First-principles data

fluorine substituting for oxygen in amorphous indium gallium zinc oxide (In:Ga:Zn = 1:4:1), charge -1, as a fluoride ion, with two electrons trapped near it, with F bonded to Ga at 1.89 Å, In at 2.34 Å by DFT-r2SCAN (remark: a learned potential made the glass) -> highest harmonic LVM wavenumber of the defect in a rigid host 416 cm⁻¹, Bader effective charge of that F -0.80 e
F interstitial in amorphous In-Ga-Zn-O (In:Ga:Zn = 3:1:1), Q = -1, fluoride ion, CN = 2, r(In–F) = 2.11/2.30 Å by DFT-r2SCAN (remark: a learned potential made the glass) -> highest harmonic LVM wavenumber of the defect in a rigid host 404 cm⁻¹, Bader effective charge of that F -0.80 e